Q: What does r²SCAN+rVV10 with HSE06 band edges give for cubic ZnAl<sub>2</sub>O<sub>4</sub>(100) with a rock-salt MgO(100) overlayer?
A: The valence band step from ZnAl<sub>2</sub>O<sub>4</sub> to MgO is 1.63 eV and the conduction band step from ZnAl<sub>2</sub>O<sub>4</sub> to MgO is 2.28 eV.

Q: What does r²SCAN+rVV10 with HSE06 band edges give for P-4m2 InGaSb2(001) [zincblende (100)] on Pmn21 Te2SO7(010)?
A: The valence band step from Te<sub>2</sub>SO<sub>7</sub> to InGaSb<sub>2</sub> is 4.69 eV and the conduction band step from Te<sub>2</sub>SO<sub>7</sub> to InGaSb<sub>2</sub> is -0.0278 eV.

Task: estimate the r²SCAN+rVV10 with HSE06 band edges result for orthorhombic LaGaO<sub>3</sub>(110) with a wurtzite-derived Zn<sub>2</sub>PN<sub>3</sub>(100) overlayer.
Answer: valence band step from LaGaO<sub>3</sub> to Zn<sub>2</sub>PN<sub>3</sub> 2.42 eV and conduction band step from LaGaO<sub>3</sub> to Zn<sub>2</sub>PN<sub>3</sub> 1.13 eV

Q: What does r²SCAN+rVV10 with HSE06 band edges give for rhombohedral Sb<sub>2</sub>Te<sub>3</sub>(0001) with a hexagonal MoS<sub>2</sub>(0001) overlayer?
A: The valence band step from Sb<sub>2</sub>Te<sub>3</sub> to MoS<sub>2</sub> is -0.876 eV and the conduction band step from Sb<sub>2</sub>Te<sub>3</sub> to MoS<sub>2</sub> is 0.359 eV.

Task: estimate the r²SCAN+rVV10 with HSE06 band edges result for orthorhombic BaTiO<sub>3</sub>(100) with a hexagonal WSe<sub>2</sub>(0001) overlayer.
Answer: valence band step from BaTiO<sub>3</sub> to WSe<sub>2</sub> 1.97 eV and conduction band step from BaTiO<sub>3</sub> to WSe<sub>2</sub> -0.132 eV

Task: estimate the r²SCAN+rVV10 with HSE06 band edges result for kesterite Cu<sub>2</sub>ZnSnS<sub>4</sub>(001) with an α-CdP<sub>2</sub>(100) overlayer, fit 3.
Answer: valence band step from Cu<sub>2</sub>ZnSnS<sub>4</sub> to CdP<sub>2</sub> 0.255 eV and conduction band step from Cu<sub>2</sub>ZnSnS<sub>4</sub> to CdP<sub>2</sub> 1.04 eV

Task: estimate the r²SCAN+rVV10 with HSE06 band edges result for tetragonal SrTiN<sub>2</sub>(001) with a rock-salt MgO(100) overlayer.
Answer: valence band step from SrTiN<sub>2</sub> to MgO -2.42 eV and conduction band step from SrTiN<sub>2</sub> to MgO 2.36 eV

Q: What does r²SCAN+rVV10 with HSE06 band edges give for tetragonal Si<sub>3</sub>Ge(112) [diamond structure (110)] with a monoclinic LaTaO<sub>4</sub>(001) overlayer, fit 2?
A: The valence band step from Si<sub>3</sub>Ge to LaTaO<sub>4</sub> is -3.18 eV and the conduction band step from Si<sub>3</sub>Ge to LaTaO<sub>4</sub> is 0.993 eV.

Task: estimate the r²SCAN+rVV10 with HSE06 band edges result for Fm-3m SrO(100) on Pnma Sr3SiO(010).
Answer: valence band step from Sr<sub>3</sub>SiO to SrO -3.16 eV and conduction band step from Sr<sub>3</sub>SiO to SrO 0.934 eV

Task: estimate the r²SCAN+rVV10 with HSE06 band edges result for orthorhombic Sr<sub>2</sub>Ge(100) with a tetragonal CaO<sub>2</sub>(001) overlayer.
Answer: valence band step from Sr<sub>2</sub>Ge to CaO<sub>2</sub> -3.16 eV and conduction band step from Sr<sub>2</sub>Ge to CaO<sub>2</sub> 1.17 eV

Task: estimate the r²SCAN+rVV10 with HSE06 band edges result for cubic GaAs(100) with a tetragonal AgGaS<sub>2</sub>(101) overlayer, fit 2.
Answer: valence band step from GaAs to AgGaS<sub>2</sub> -1.11 eV and conduction band step from GaAs to AgGaS<sub>2</sub> -0.141 eV

Task: estimate the r²SCAN+rVV10 with HSE06 band edges result for P4/nmm BaZrN2(001) on P-42m AgIn5Se8(001).
Answer: valence band step from AgIn<sub>5</sub>Se<sub>8</sub> to BaZrN<sub>2</sub> 1.27 eV and conduction band step from AgIn<sub>5</sub>Se<sub>8</sub> to BaZrN<sub>2</sub> 2.07 eV